Simulation summary

[r²SCAN+rVV10] lanthanum replacing hafnium paired with a vacancy of oxygen at the 180-degree domain wall on (100) in polar orthorhombic (Pca21) HfO2, with the tetragonal pattern reversed and the polar layers in register, charge +1, defect at (0, 0, 0) and (0.25, -0.25, 0.25) of the non-polar parent's cell, 3-fold O site, one defect per 51 Å² of wall, wall moving with oxygen crossing the cation plane (remark: not checked against measurements): barrier for the same area of wall without the defect = 0.097 eV
[RPBE ΔSCF on r²SCAN+rVV10 geometries] Ir(111) surface with a 1/4 ML (2×2) oxygen overlayer in fcc hollow sites, Ru atom (bonded to H and 10 C) of intact adsorbed Ru(EtCp)2, surface concentration Γ = 0.98 nm⁻² (remark: its lab check passed, but had no case like this; partly dissociated, with a bond stretched by over 18%; its calibration, in a metal, may not carry over; less sure for a transition metal in a compound): core-level Ru 3d5/2 binding energy (from the Fermi level, calibrated to one measured line) = 280.66 eV